Calculated properties

We ran DFT-PBE on SnNb2S6 [P-3m1] and found that its electronic density of states near the Fermi level (within about 0.2 eV) is 0.466 states/eV per atom.
We ran DFT (r2SCAN) on NiAs-type niobium monosulfide [P6$_{3}$/mmc, No. 194] and found that its electronic density of states near the Fermi level (within about 0.2 eV) is 1.044 states/eV per atom, its mean magnitude of the group velocity on the Fermi surface is 3.220 10⁵ m/s and its energy per atom referenced to the P-6m2 structure is 352.7 meV/atom.